Within DFT (r2SCAN), Ca2RhIr3Ge4 [P-4m2] is found to have an imaginary part of the interband dielectric function at 0.5 eV of 60, an imaginary part of the interband dielectric function at 0.75 eV of 54, an imaginary part of the interband dielectric function at 1 eV of 37, an imaginary part of the interband dielectric function at 1.25 eV of 30, an imaginary part of the interband dielectric function at 1.5 eV of 30 and an imaginary part of the interband dielectric function at 2 eV of 15.

Within DFT (r2SCAN), Y3PtAl3Si2 [P-62m] is found to have an imaginary part of the interband dielectric function at 0.5 eV of 28, an imaginary part of the interband dielectric function at 0.75 eV of 11, an imaginary part of the interband dielectric function at 1 eV of 11, an imaginary part of the interband dielectric function at 1.25 eV of 20, an imaginary part of the interband dielectric function at 1.5 eV of 19 and an imaginary part of the interband dielectric function at 2 eV of 20.